Simulation summary

Calculations on the etch step (*O)3SiF + CF2(g) → (*O)2SiF-CF2-*O (CF2 inserting into the Si-O back bond) on α-cristobalite SiO₂(101) slab terminated with F at an areal density of 4.9 nm⁻² (1.63 nm² supercell) with rev-vdW-DF2//r²SCAN+rVV10 (remark: not checked against measurements) yield an E_ads = E(surface + reactant) − E(surface) − E(reactant) of -0.20 eV and a relative energy of the product (separated reactants = 0) of -0.65 eV.
Calculations on gaseous Ni(SiHCl2)Cp with ωB97X-D3(BJ) (remark: a ground state's spin is unsure) yield a dipole moment μ of 1.48 D.